{"compound": "SrPF", "space_group": "Cmcm, No. 63", "method": "PBEsol+D3(BJ)", "density of states N(E) averaged over approximately EF ± 0.4 eV [states/eV per atom]": 0.152}
{"compound": "TiWRh₃Co₃", "space_group": "P4̄m2, No. 115", "system": "neutral Rh_Ti defect, 32-atom cell", "method": "r²SCAN", "density of states N(E) averaged over approximately EF ± 0.4 eV [states/eV per atom]": 0.943}
{"compound": "MgPbSe₂", "space_group": "R3m, No. 160", "method": "MACE-MPA-0 (machine-learned potential)", "remark": "without LO-TO splitting", "top zone-centre optical mode [cm^-1]": 222}
{"compound": "Nb₃B₂", "space_group": "P4/mbm, No. 127", "system": "(101) facet, 5.8 Å film", "observed": "bulk Nb3B2 (P4/mbm): band gap 0 eV (metallic, no gap)", "method": "HISS", "computed VBM–CBM gap [eV]": 0.00}